Computed values

Task: estimate the r2SCAN result for AlZr4C2 in Cmcm.
Answer: electron phonon coupling lambda 0.36, three lowest branches share of lambda 19 %, superconducting temperature 0.16 K, superconducting temperature anisotropic 0.17 K, superconducting temperature by McMillan's formula 0.19 K and superconducting temperature by Allen and Dynes formula 0.19 K

Task: estimate the r2SCAN result for Rh2MnSe4 in Fd-3m.
Answer: vibrational free energy (50 K) 33 meV/atom, vibrational free energy (100 K) 30 meV/atom, vibrational free energy (200 K) 12 meV/atom, vibrational free energy (298 K) -15 meV/atom, vibrational free energy (600 K) -143 meV/atom and vibrational free energy (1000 K) -372 meV/atom

Q: What does HSE06 with spin–orbit coupling give for holes in Na3BiO4 in P2/c?
A: The Seebeck coefficient at 600 K (doping 1e+18 per cm³) is 759 μV/K, the Seebeck coefficient at 600 K (doping 1e+19 per cm³) is 561 μV/K, the Seebeck coefficient at 600 K (doping 1e+20 per cm³) is 364 μV/K and the Seebeck coefficient at 600 K (doping 1e+21 per cm³) is 177 μV/K.

Task: estimate the r2SCAN result for ThCrS3 in Pnma (temp. 300 K).
Answer: frequency below which heat is carried in 100 nm grains (50%) 48 cm-1 and frequency below which heat is carried in 100 nm grains (90%) 236 cm-1